First-principles data

We ran PBE0-D3(BJ) on the gas-phase reaction GeH4 + HF → GeH3F + H2 (remark: not checked against measurements; a structure keeps a stray imaginary mode; the barrier from the reactants' complex may be much higher) and found that its enthalpy of activation at 298 K (one step, relative to separated reactants) is 154.4 kJ mol⁻¹ and its ΔS^‡ of the elementary step at 298 K and 1 bar, vs. separated reactants is -109 J/(mol K).
When the gas-phase abstraction ReCl5 + H → ReCl4 + HCl is calculated with ωB97M-V//ωB97X-D3(BJ) (remark: this method missed its lab check on activation energies; strong spin-orbit coupling is left out), the quartet-path enthalpy barrier at 298 K measured from the separated reactants is 33.5 kJ mol⁻¹.
When the gas-phase reaction Ti(NEtMe)(OMe)3 → Ti(NHMe)(OMe)3 + C2H4 is calculated with PBE0-D3(BJ) (remark: not checked against measurements), the one-step activation enthalpy at 298 K is 270.6 kJ mol⁻¹ and the Δ‡S (one step, 298 K, 1 bar) is -2 J/(mol K).
When the gas-phase protolysis Mo(N(CH3)2)4 + CH3OH → Mo(N(CH3)2)3(CH3O) + HN(CH3)2 is calculated with PW6B95-D3(BJ)//ωB97X-D3(BJ) (remark: the same calculation in ωB97M-V missed its lab check on activation energies), the activation enthalpy at 298 K relative to the separated reactants on the singlet surface is 13.2 kJ mol⁻¹.
We ran PBE0-D3(BJ) on the gas-phase reaction ZrCl3(O2CH) → ZrHCl3 + CO2 (remark: not checked against measurements; the saddle lies below the separated products) and found that its one-step activation enthalpy at 298 K is 168.2 kJ mol⁻¹ and its Δ‡S (one step, 298 K, 1 bar) is -3 J/(mol K).
We ran PW6B95-D3(BJ)//ωB97X-D3(BJ) on the gas-phase abstraction Ir(acac)(cod) + H → Ir(cyclo[CH2CH2CHCHCH2CHCHCH])(acac) + H2 (acac: acetylacetonate, cod: 1,5-cyclooctadiene) (remark: the same calculation in ωB97M-V missed its lab check on activation energies) and found that its enthalpy barrier at 298 K with respect to the free reactants on the doublet potential energy surface is 6.2 kJ mol⁻¹.
When the gas-phase reaction Al(CH2CHCH2)I2 → Al(CH2CHCH)I + HI is calculated with PBE0-D3(BJ) (remark: the same calculation in ωB97M-V missed its lab check on main-group barriers; the saddle lies below the separated products), the ΔH‡(298 K), single step is 213.2 kJ mol⁻¹ and the ΔS‡ at 298 K and 1 bar for one step is -4 J/(mol K).
When the gas-phase reaction Ru(MeCp)(dmpd) + H2 → Ru(dmpd)H + MeCpH (dmpd: 2,4-dimethylpentadienyl) is calculated with r2SCAN-D4//PBE0-D3(BJ) (remark: not checked against measurements; the saddle lies below the separated products; oxidative addition wasn't searched), the enthalpy of activation at 298 K (one step, relative to separated reactants) is 167.6 kJ mol⁻¹.
When the gas-phase protolysis Ni(CH2CHCH2)Cp + CH3OH → Ni(CH2CHCH2)(CH3O) + CpH is calculated with PBE0-D3(BJ)//ωB97X-D3(BJ) (remark: the same calculation in ωB97M-V missed its lab check on activation energies; the saddle lies below the separated products), the activation enthalpy at 298 K relative to the separated reactants on the singlet surface is 74.1 kJ mol⁻¹.
We ran PW6B95-D3(BJ)//ωB97X-D3(BJ) on the gas-phase reaction CoCp(CO)2 + SiH(NH2)3 → CoH(CO)2 + Si(NH2)3(cyclo[CHCHCHCHCH]) (second reactant: a molecular model of a hydride on nitride; surface modeled: silicon nitride) (remark: not checked against measurements; the saddle lies below the separated products; another of the model's groups binds in the highest saddle, which may lie too low; part of the path wasn't followed, so the barrier may be higher) and found that its activation enthalpy at 298 K relative to the separated reactants on the singlet surface is 171.9 kJ mol⁻¹.
We ran PBE0-D3(BJ)//ωB97X-D3(BJ) on the gas-phase oxygen transfer CuCl + N2O → CuOCl + N2 (remark: the same calculation in ωB97M-V missed its lab check on activation energies; spin-contaminated) and found that its activation enthalpy at 298 K relative to the separated reactants on the singlet surface is 95.5 kJ mol⁻¹.
When the gas-phase ligand exchange Si(OCH3)4 + Si2H6 → SiH(OCH3)3 + CH3OSiH2SiH3 is calculated with PW6B95-D3(BJ)//ωB97X-D3(BJ) (remark: not checked against measurements), the activation enthalpy at 298 K relative to the separated reactants on the singlet surface is 97.1 kJ mol⁻¹.
We ran PBE0-D3(BJ) on the gas-phase reaction TaEtF4 → TaHF4 + C2H4 (remark: not checked against measurements; the saddle lies below the separated products) and found that its one-step activation enthalpy at 298 K is 147.0 kJ mol⁻¹ and its Δ‡S (one step, 298 K, 1 bar) is -17 J/(mol K).
When the gas-phase abstraction Ga(CH3)3 + H → Ga(CH2)(CH3)2 + H2 is calculated with CCSD(T)//ωB97X-D3(BJ) (remark: the same calculation in ωB97M-V missed its lab check on activation energies; its basis overbinds saddles with such heavy atoms, so the barrier is probably too low), the enthalpy barrier at 298 K with respect to the free reactants on the doublet potential energy surface is 31.0 kJ mol⁻¹.
When the gas-phase reaction Si(CH3)3(OC(CF3)(CHC(CF3)(O))) → Si(CH3)3(OH) + CF3CCC(CF3)O is calculated with ωB97M(2)//PBE0-D3(BJ) (remark: the same calculation in ωB97M-V missed its lab check on main-group barriers), the ΔH‡(298 K), single step is 307.8 kJ mol⁻¹.
When the gas-phase reaction SiBr3CH3 → SiBr2CH2 + HBr is calculated with ωB97M(2)//PBE0-D3(BJ) (remark: the same calculation in ωB97M-V missed its lab check on main-group barriers), the ΔH‡(298 K), single step is 334.6 kJ mol⁻¹.
We ran CCSD(T)//PBE0-D3(BJ) on the gas-phase reaction BiPh3 + HF → BiPh2F + C6H6 (remark: not checked against measurements; the barrier from the reactants' complex may be much higher) and found that its enthalpy of activation at 298 K (one step, relative to separated reactants) is 84.5 kJ mol⁻¹.
We ran PBE0-D3(BJ)//ωB97X-D3(BJ) on the gas-phase conversion of MoO2Br2 to MoO2BrCl via protonolysis by HCl with release of HBr (remark: the same calculation in ωB97M-V missed its lab check on activation energies) and found that its activation enthalpy at 298 K relative to the separated reactants on the singlet surface is 45.0 kJ mol⁻¹.
When the gas-phase reaction BiH2(OiPr) → BiH + iPrOH is calculated with ωB97M(2)//PBE0-D3(BJ) (remark: not checked against measurements; the products need a change of spin), the one-step activation enthalpy at 298 K is 145.5 kJ mol⁻¹.
We ran ωB97M(2)//PBE0-D3(BJ) on the gas-phase reaction SiI4 + HF → SiFI3 + HI (remark: not checked against measurements; the barrier from the reactants' complex may be much higher) and found that its enthalpy of activation at 298 K (one step, relative to separated reactants) is 129.3 kJ mol⁻¹.
When the gas-phase reaction WOCl4 + H2 → W(O)HCl3 + HCl is calculated with CCSD(T)//PBE0-D3(BJ) (remark: not checked against measurements), the enthalpy of activation at 298 K (one step, relative to separated reactants) is 156.2 kJ mol⁻¹.
We ran ωB97M-V//PBE0-D3(BJ) on the gas-phase reaction La(nPr)3 → LaH(nPr)2 + propene (remark: not checked against measurements; the saddle lies below the separated products) and found that its one-step activation enthalpy at 298 K is 73.8 kJ mol⁻¹, its single-step barrier height in Gibbs free energy at 298 K and 1 bar is 72 kJ mol⁻¹, its single-step barrier height in Gibbs free energy at 500 K and 1 bar is 71 kJ mol⁻¹ and its single-step barrier height in Gibbs free energy at 700 K and 1 bar is 69 kJ mol⁻¹.
We ran r2SCAN-D4//ωB97X-D3(BJ) on the gas-phase protolysis Pt(CH3)3Cp + HCOOH → Pt(HCOO)(CH3)2Cp + CH4 (remark: the same calculation in ωB97M-V missed its lab check on activation energies) and found that its activation enthalpy at 298 K relative to the separated reactants on the singlet surface is 90.1 kJ mol⁻¹.
We ran ωB97M(2)//PBE0-D3(BJ) on the gas-phase reaction BH2(SMe) → BH + MeSH (remark: not checked against measurements; the saddle lies below the separated products; the program warned about an electronic state) and found that its one-step activation enthalpy at 298 K is 422.2 kJ mol⁻¹.
We ran r2SCAN-D4//ωB97X-D3(BJ) on the gas-phase oxidative-addition reaction [Rh(acac)(CO)] + NH3 → [RhH(acac)(NH2)(CO)] (acac: acetylacetonate) (remark: the same calculation in ωB97M-V missed its lab check on activation energies) and found that its activation enthalpy at 298 K relative to the separated reactants on the singlet surface is -32.4 kJ mol⁻¹.
We ran ωB97M(2)//PBE0-D3(BJ) on the gas-phase reaction Bi(NMe2)3 + HF → BiF(NMe2)2 + HNMe2 (remark: not checked against measurements; the reactants first form a complex; the barrier from the reactants' complex may be much higher) and found that its enthalpy of activation at 298 K (one step, relative to separated reactants) is -60.1 kJ mol⁻¹.
We ran ωB97M-V//ωB97X-D3(BJ) on the gas-phase conversion of HfF4 to HfF3I via protonolysis by HI with release of HF (remark: this method missed its lab check on activation energies; the saddle lies below the separated products) and found that its activation enthalpy at 298 K relative to the separated reactants on the singlet surface is 29.2 kJ mol⁻¹.
When the gas-phase ligand exchange SiCl4 + Zn(C2H5)2 → SiCl3CH2CH3 + Zn(C2H5)Cl is calculated with ωB97M-V//ωB97X-D3(BJ) (remark: not checked against measurements), the activation enthalpy at 298 K relative to the separated reactants on the singlet surface is 89.0 kJ mol⁻¹.
When the vapor-phase conversion of Ru(CH2CHCHCH2)(CO)2 into Ru(CH2CHCHCH2)(SiH3)2(CO)2 via Si2H6 oxidative addition is calculated with r2SCAN-D4//ωB97X-D3(BJ) (remark: the same calculation in ωB97M-V missed its lab check on activation energies), the activation enthalpy at 298 K relative to the separated reactants on the singlet surface is -27.5 kJ mol⁻¹.
We ran optB88-vdW//PBE0-D3(BJ) on the gas-phase reaction CH3NHCH2CH2N(CH3)CH3 → CH3NHCHCH2 + HN(CH3)2 (remark: the same calculation in ωB97M-V missed its lab check on main-group barriers) and found that its ΔH‡(298 K), single step is 241.6 kJ mol⁻¹.
When the gas-phase reaction Mo(NtBu)2(OiPr)2 → Mo(NtBu)2(OH)(OiPr) + propene is calculated with r2SCAN-D4//PBE0-D3(BJ) (remark: not checked against measurements), the one-step activation enthalpy at 298 K is 217.6 kJ mol⁻¹.
We ran ωB97M-V//PBE0-D3(BJ) on the gas-phase reaction ZnMe(OiPr) → ZnMe(OH) + propene (remark: not checked against measurements) and found that its one-step activation enthalpy at 298 K is 254.0 kJ mol⁻¹, its single-step barrier height in Gibbs free energy at 298 K and 1 bar is 250 kJ mol⁻¹, its single-step barrier height in Gibbs free energy at 500 K and 1 bar is 248 kJ mol⁻¹ and its single-step barrier height in Gibbs free energy at 700 K and 1 bar is 245 kJ mol⁻¹.